DFT-PBEsol gives Zr$_{2}$CrTi$_{2}$Mn in Cmcm, orthorhombic a speed of sound (shear waves, polycrystal) of 2.301 km s⁻¹ and a Debye temperature Θ$_{D}$ from the average sound velocity of 306.4 K.

DFT-r2SCAN predicts that Sn$_{5}$Si in Cmc2$_{1}$, orthorhombic has a speed of sound (shear waves, polycrystal) of 2.154 km s⁻¹ and a Debye temperature Θ$_{D}$ from the average sound velocity of 217.8 K.

DFT-PBEsol gives ordered K$_{0.2}$Na$_{0.8}$I in Immm, orthorhombic a speed of sound (shear waves, polycrystal) of 1.502 km s⁻¹ and a Debye temperature Θ$_{D}$ from the average sound velocity of 152.4 K.

PET-MAD-S 1.6 (machine-learned potential) predicts that BeCd$_{3}$TeSe$_{3}$ in R3m, rhombohedral has a speed of sound (shear waves, polycrystal) of 1.909 km s⁻¹ and a Debye temperature Θ$_{D}$ from the average sound velocity of 212.7 K.

PET-MAD-S 1.6 (machine-learned potential) predicts that LaScPd$_{10}$Ge$_{4}$ in C2/m, monoclinic has a speed of sound (shear waves, polycrystal) of 2.108 km s⁻¹ and a Debye temperature Θ$_{D}$ from the average sound velocity of 274.0 K.

PBEsol+D3(BJ) predicts that Ag$_{3}$ScAl$_{2}$O$_{6}$ in C2/m, monoclinic has a speed of sound (shear waves, polycrystal) of 2.938 km s⁻¹ and a Debye temperature Θ$_{D}$ from the average sound velocity of 436.1 K.

DFT-r2SCAN gives LiCa$_{2}$Y$_{3}$S$_{6}$ in C2/m, monoclinic a speed of sound (shear waves, polycrystal) of 3.645 km s⁻¹ and a Debye temperature Θ$_{D}$ from the average sound velocity of 432.4 K.

DFT-HSE06 predicts that ordered Hf$_{0.5}$Ti$_{0.5}$TaSi in Pmc2$_{1}$, orthorhombic has a speed of sound (shear waves, polycrystal) of 3.542 km s⁻¹ and a Debye temperature Θ$_{D}$ from the average sound velocity of 458.5 K.

DFT-PBEsol gives CsHg2GaTe4 in I222 a speed of sound (shear waves, polycrystal) of 1.074 km s⁻¹ and a Debye temperature Θ$_{D}$ from the average sound velocity of 106.7 K.

SevenNet-0 (machine-learned potential) predicts that ordered Cs$_{0.5}$Rb$_{1.5}$Cd$_{2}$OSe$_{2}$ in P1, triclinic has a speed of sound (shear waves, polycrystal) of 1.430 km s⁻¹ and a Debye temperature Θ$_{D}$ from the average sound velocity of 153.5 K.

DFT-PBEsol gives FeGa$_{2}$Al$_{6}$ in P$\bar{6}$2m, hexagonal a speed of sound (shear waves, polycrystal) of 3.337 km s⁻¹ and a Debye temperature Θ$_{D}$ from the average sound velocity of 444.8 K.

DFT-PBEsol gives K2Li2SnTe4 in Fmm2 a speed of sound (shear waves, polycrystal) of 1.578 km s⁻¹ and a Debye temperature Θ$_{D}$ from the average sound velocity of 166.7 K.

MACE-MPA-0 (machine-learned potential) gives Cd6S5O in R3 a speed of sound (shear waves, polycrystal) of 1.783 km s⁻¹ and a Debye temperature Θ$_{D}$ from the average sound velocity of 206.5 K.

PET-OMAD-S (machine-learned potential) predicts that Sr$_{4}$PdAu$_{7}$Sn$_{2}$Ge$_{6}$ in I$\bar{4}$2m, tetragonal has a speed of sound (shear waves, polycrystal) of 1.592 km s⁻¹ and a Debye temperature Θ$_{D}$ from the average sound velocity of 191.7 K.

DFT-PBEsol gives ZrTa3Pt2Ge4 in Cm a speed of sound (shear waves, polycrystal) of 1.716 km s⁻¹ and a Debye temperature Θ$_{D}$ from the average sound velocity of 226.8 K.

DFT-PBEsol predicts that Co$_{2}$PtPd in P4/nmm, tetragonal has a speed of sound (shear waves, polycrystal) of 2.872 km s⁻¹ and a Debye temperature Θ$_{D}$ from the average sound velocity of 408.1 K.